SnZn$_{2}$GeO$_{6}$ in R3, no. 146; AM05 (remark: doubtful); hole eff. mass (directional harmonic avg.): 2.897 m0
AlIn$_{3}$N$_{4}$ in Cm, no. 8, under biaxial strain of +0.75% in the (001) plane; GGA-PBEsol; hole eff. mass (directional harmonic avg.): 0.182 m0; strain energy E$_{s}$: 1.114 meV per atom; mean in-plane stress (negative in compression): 1.717 GPa
Al$_{2}$Ga$_{2}$InN$_{5}$ in Cm, no. 8, +2.4% [001] uniaxial strain; GGA-PBEsol (remark: doubtful); hole eff. mass (directional harmonic avg.): 0.916 m0
Al$_{5}$InP$_{6}$ in Cm, no. 8, ε = -3% along [010], all other strain components zero; GGA-PBE; hole eff. mass (directional harmonic avg.): 0.413 m0
NaAsF$_{6}$ in R-3, no. 148; r2SCAN+rVV10+SOC (remark: doubtful); hole eff. mass (directional harmonic avg.): 6.267 m0
cubic perovskite CsCaBr3 in Pm-3m; r²SCAN (remark: doubtful); hole eff. mass (directional harmonic avg.): 1.393 m0
HfSiO$_{4}$ in F-43m, no. 216, under biaxial strain of +2% in the (111) plane; GGA-PBEsol (remark: doubtful); hole eff. mass (directional harmonic avg.): 1.772 m0
SnBaS$_{2}$ in P2$_{1}$/c, no. 14; r2SCAN+rVV10; hole eff. mass (directional harmonic avg.): 0.493 m0
HfSn3O8 in C222; r²SCAN (remark: doubtful); hole eff. mass (directional harmonic avg.): 2.785 m0
HfTiZr2O8 in P-42m, +3% uniaxial strain along [001], other dimensions held; r²SCAN (remark: doubtful); hole eff. mass (directional harmonic avg.): 3.008 m0
InGaAl2N4 in P-6m2, at 2 GPa; r²SCAN; hole eff. mass (directional harmonic avg.): 0.601 m0
YB$_{3}$O$_{6}$ in Ibam, no. 72, under biaxial strain of +1.2% in the (100) plane; r²SCAN; hole eff. mass (directional harmonic avg.): 2.184 m0; strain energy E$_{s}$: 3.565 meV per atom; mean in-plane stress (negative in compression): 4.741 GPa
cubic Cs$_{3}$Sb, pressurized to 2 GPa; GGA-PBE; hole eff. mass (directional harmonic avg.): 0.544 m0
BaMoS4 in I41/a, -3% uniaxial strain along [001], other dimensions held; r²SCAN; hole eff. mass (directional harmonic avg.): 1.255 m0; strain energy E$_{s}$: 4.336 meV per atom; uniaxial normal stress (compression negative): -1.576 GPa
SnZnO$_{2}$ in P2$_{1}$/m, no. 11; PBE+D3(BJ); hole eff. mass (directional harmonic avg.): 1.428 m0
monoclinic ZrO$_{2}$ in P2$_{1}$/c, no. 14, under biaxial strain of -1.5% in the (010) plane; LDA; hole eff. mass (directional harmonic avg.): 1.317 m0; strain energy E$_{s}$: 4.035 meV per atom; mean in-plane stress (negative in compression): -3.708 GPa
Mo$_{2}$SeTe$_{3}$ in P-6m2, no. 187; LDA; hole eff. mass (directional harmonic avg.): 1.416 m0
Al$_{2}$InScN$_{4}$ in Imma, no. 74, ordered Imma structure with 62% unlike-atom pairs; GGA-PBEsol; hole eff. mass (directional harmonic avg.): 0.537 m0; energy difference ΔE with respect to the P2/m ordered configuration: 61.85 meV per atom
Al4SiO8 in C2/m, at 1.5 GPa; r²SCAN; hole eff. mass (directional harmonic avg.): 6.026 m0
Ge$_{4}$SSe$_{3}$ in Pm, no. 6; rev-vdW-DF2; hole eff. mass (directional harmonic avg.): 0.519 m0
InSe, freestanding sheet; GGA-PBE; hole eff. mass (directional harmonic avg.): 3.051 m0
ZnCd$_{3}$Br$_{8}$, freestanding sheet; AM05; hole eff. mass (directional harmonic avg.): 0.862 m0
Ge2Si3 in Cm, at 1 GPa; GGA-PBE; hole eff. mass (directional harmonic avg.): 0.161 m0
LuScAl2O6 in I-42m; GGA-PBEsol; hole eff. mass (directional harmonic avg.): 1.094 m0
NaIO2H2 in Cmcm, on the lattice of NaIO2F2; LDA (remark: doubtful); hole eff. mass (directional harmonic avg.): 2.149 m0
Cd2As2O7 in C2/m, on the lattice of Zn2As2O7; r²SCAN; hole eff. mass (directional harmonic avg.): 1.501 m0
Sn$_{4}$Si$_{4}$Te$_{9}$S$_{3}$ in P1, no. 1; rVV10; hole eff. mass (directional harmonic avg.): 0.687 m0
ScYSi$_{2}$O$_{7}$ in C2, no. 5; WC (remark: doubtful); hole eff. mass (directional harmonic avg.): 2.287 m0
beta-SiC, +0.75% [110] uniaxial strain; GFN1-xTB (tight binding); hole eff. mass (directional harmonic avg.): 0.724 m0; strain energy E$_{s}$: 0.688 meV per atom; uniaxial normal stress (compression negative): 2.608 GPa; vs expt.: unstrained SiC (3C, F-43m): hole mass 0.45 m_e
TiScSnLaO$_{6}$ in F-43m, no. 216, fixed LaSnAlTiO$_{6}$ cell; r²SCAN (remark: doubtful); hole eff. mass (directional harmonic avg.): 0.813 m0
TiO$_{2}$ in Fd-3m, no. 227, under biaxial strain of -1.2% in the (001) plane; GGA-PBE (remark: doubtful); hole eff. mass (directional harmonic avg.): 1.305 m0; vs expt.: unstrained TiO2 (anatase, I41/amd): hole mass 0.8 m_e (298 K)
InSc$_{3}$N$_{4}$ in I4/mmm, no. 139; LDA; hole eff. mass (directional harmonic avg.): 0.483 m0